Simulation summary

r²SCAN predicts that Al2GeO4F2 (space group Pnma) has a lattice thermal conductivity in its best direction at 300 K by the Boltzmann equation in r2SCAN of 22.31 W/(m K).

r²SCAN predicts that CuTaTi (space group P4/nmm) has a width of the hyperbolic range of photon energy of 0.00 eV, a chroma C* of 6, a lightness L* of 80.2, a redness a* of -1, a yellowness b* of 6 and a least plasma energy over polarisations of 3.38 eV.